DFT results

DFT (r2SCAN) gives TiPd<sub>2</sub> (I4/mmm, tetragonal) a volume of 15.2 Å³/atom.
DFT (r2SCAN) gives GdAl<sub>23</sub>GeSi<sub>5</sub>O<sub>48</sub> (Pm, monoclinic) a rigidity modulus of 110 GPa and an E of 279 GPa.
hybrid DFT (HSE06) gives KCuO (Cmcm, orthorhombic) a computed E<sub>g</sub> of 2.56 eV.
DFT (r2SCAN) predicts that ZrNi<sub>4</sub>Zn (F-43m, cubic) has a ρ<sub>calc</sub> of 8.60 g cm⁻³, an E<sub>hull</sub> (compound itself excluded from the hull) of -21 meV per atom, an E<sub>coh</sub> per atom of 4.70 eV per atom and a DOS at E<sub>F</sub> of 0.57 per eV per atom.
DFT (r2SCAN) gives W4Mo4Re3Si22 (Cm) a net magnetic moment μ of 0.00 μB per atom.
DFT (r2SCAN) predicts that Sr<sub>4</sub>Ti<sub>3</sub>Nb<sub>2</sub>O<sub>15</sub> (R-3m, rhombohedral) has a ΔH<sub>f</sub> of -3.30 eV per atom.
DFT (r2SCAN) predicts that a (310)-oriented Hf<sub>4</sub>TaN<sub>4</sub> surface (I4/m, tetragonal) has a γ<sub>surf</sub> of 1.84 J m⁻².
r²SCAN+rVV10 gives SrCa<sub>3</sub>SiTe<sub>2</sub> (C2, monoclinic) a ρ<sub>calc</sub> of 3.87 g cm⁻³, an E<sub>hull</sub> (compound itself excluded from the hull) of 85 meV per atom and an E<sub>coh</sub> per atom of 3.92 eV per atom.